First-principles data

adsorbate-free Si(001)-(2×1), reaction GeH3CH3(g) → GeH2CH3* + H* (dissociative adsorption) at facing atoms of two dimer rows (bare Si and bare Si), 2.36 nm² cell | transition-state theory on r2SCAN+rVV10 (remark: this method missed its lab check on barriers; a state with two lone dangling bonds may have a lower, spin-polarized form; the saddle may be that of another motion) | log10 of the rate of crossing the barrier in s⁻¹ (from the gas at 1 Torr, per free site, 600 °C): 4.4 | log10 of the rate of crossing the barrier in s⁻¹ (from the gas at 1 Torr, per free site, 800 °C): 3.9 | log10 of the rate of crossing the barrier in s⁻¹ (from the gas at 1 Torr, per free site, 1000 °C): 3.6 | log10 of the rate constant of crossing the barrier in s⁻¹ (from the adsorbed state, 400 °C): 11.5 | log10 of the rate constant of crossing the barrier in s⁻¹ (from the adsorbed state, 600 °C): 11.6 | log10 of the rate constant of crossing the barrier in s⁻¹ (from the adsorbed state, 800 °C): 11.7